DFT results

N12 predicts that the (0 0 1) face of monoclinic V3WCr (C2/m, #12) (17.5 Å thick) has a computed bandgap of 0.00 eV.
DFT (r2SCAN) gives triclinic In6TeSe3S4 (P1, #1) a Te–neighbour distance averaged over the 4 closest atoms of 2.922 Å.
rev-vdW-DF2 predicts that neutral Zn_Ge in tetragonal Ag2ZnGeTe4 (I-42m, #121) (32 atoms/cell) has a density of states within about 0.4 eV of the Fermi energy of 0.362 states/eV per atom.
HSE06+D3(BJ) gives neutral Vac_Se (site 4 of 7) in trigonal HfSn3SSe7 (P3m1, #156) (36 atoms per supercell, pure elements as reference) (remark: doubtful: it includes the strain energy of another functional's geometry) a formation enthalpy of 1.67 eV.
hybrid DFT (HSE06) predicts that the (1 0 0) face of tetragonal HfPdCuSi2 (I-4m2, #119) (5.6 Å thick) has a work function Φ of 4.60 eV.
DFT (PBEsol) predicts that the (11-20) face of rhombohedral YCo2Zn (R3m, #160) (4.0 Å thick) has a surface energy σ of 1.72 J m-2.
hybrid DFT (HSE06) predicts that the (1 0 0) face of tetragonal BaCuPS4 (I-4, #82) (6.8 Å thick) has a nearest-neighbor distance averaged over all atoms of 2.234 Å, a film thickness (nucleus to nucleus) of 5.278 Å and a minimum nearest-neighbour distance of 1.998 Å.
r²SCAN+D3(BJ)-ATM+SOC gives Y_La in orthorhombic LaAuS2 (Pbcm, #57) (1 out of 8) a computed largest gap near EF of 1.450 eV and a computed E_LUMO − E_HOMO of 1.450 eV.
PET-OMAD-S (machine-learned potential) gives Y_Sr (site 1 of 2) in tetragonal Sr2Ag2SeTeF2 (P4mm, #99) (1 out of 8) a ΔE_sub of 0.52 eV.
DFT (r2SCAN) gives the (1 0 0) face of tetragonal CaIrFeGe2 (I-4m2, #119) (4.1 Å thick) (remark: doubtful: it includes the strain energy of another functional's geometry) a surface energy σ of 1.17 J m-2.
MS-PBEl predicts that the (1 0 0) face of orthorhombic Ti3B4 (Immm, #71) (4.5 Å thick) has a density of states within about 0.2 eV of the Fermi energy of 0.679 states/eV per atom.
DFT (PBEsol) predicts that neutral Vac_O (site 2 of 4) in orthorhombic WTiIr2O8 (Cmm2, #35) (24 atoms per supercell, pure elements as reference) has a formation enthalpy of 3.73 eV.